Calculated properties

CoTi2(103) slab in I4/mmm by r2SCAN => specific surface energy 2.1 J m⁻²
chalcopyrite GaLiTe2, H_i center by r2SCAN, against HSE06's band edges => EC − ED 1.37 eV, acceptor CTL w.r.t. VBM 1.16 eV, min(ET − EV, EC − ET) for the deepest defect level 1.16 eV, formation energy of interstitial H⁺ with the Fermi level at the valence band maximum 0.85 eV
VLiO3 in R-3 by r2SCAN+U => volume 10 A^3/atom
Cs2NaAcH6 in Fm-3m by r2SCAN => ρ_calc 3.85 g/cc, ΔE vs. competing phases 131 meV per atom, crystal binding energy relative to isolated atoms 2.30 eV/atom
IrSi5P3 in P1 by r2SCAN => ρ_calc 4.58 g/cc, ΔE vs. competing phases 30 meV per atom, crystal binding energy relative to isolated atoms 4.90 eV/atom
Cd2Mn3O8 in C2/m by r2SCAN+U (remark: the magnetic order is undecided) => largest atomic magnetic moment 2.67 Bohr magnetons, magnetization 0.72 T, energy advantage of parallel spin alignment over the best alternative arrangement 0.0 meV per magnetic atom
Bi2ThO4Te in P4/mmm by HSE06 => calculated band gap 0.2 eV
Ga8In9Cu18GdO36 in P1 by r2SCAN => volume 12 A^3/atom
TcSn2Zr12SiO32 in Fmm2 by r2SCAN => ΔEf -3.3 eV/atom
Mg2Sr2Li2SiTe3 in Pm, V_Te (q = 0) center by r2SCAN => net moment change per monovacancy (ΔM_vac) 0.00 Bohr magnetons
27R-SiC in R3m by HSE06 => calculated smallest direct gap 4.20 eV; vs experiment: SiC (cubic, F-43m): smallest direct gap = 6.0 eV (300 K)
SbI3Br2Cl6 in P-1 by rev-vdW-DF2 => net spin moment 0.0 μ_B/atom
cinnabar-type HgSe in P3_121, H_i center by the study of a defect (r2SCAN+rVV10, against HSE06's band edges) => mid-gap defect formation energy in the most favourable chemical-potential limit 1.16 eV, formation energy of interstitial H⁺ with the Fermi level at the valence band maximum 0.45 eV
NiSc in Pm-3m by r2SCAN => shear modulus 49 GPa, Young's modulus 129 GPa
Mg5Zn11O(OH)15F15 in P1 by r2SCAN => compression modulus 98 GPa
Pb5Ta4O15 in P-3c1 by r2SCAN => volume 14 A^3/atom
Y5Ir3 in P4/ncc, (211) surface by r2SCAN => Ead (intact CH4, r2SCAN) -0.25 eV
CdTe3 in P-3m1 by r2SCAN+D4 => volume 34 A^3/atom
Zn2K4OS3 in Cm by HSE06 => volume 24 A^3/atom
ReCuCl4 in P6_3/mmc by r2SCAN+rVV10 => volume 21 A^3/atom
Ru2V2Ti in I4/mmm by r2SCAN => compression modulus 243 GPa
Pt3CuAl in Cmcm by r2SCAN => compression modulus 226 GPa
OsAsP in Pmn2_1 by r2SCAN => ΔEf -0.4 eV/atom
WTe2 in Pnma by r2SCAN+rVV10 => net spin moment 0.0 μ_B/atom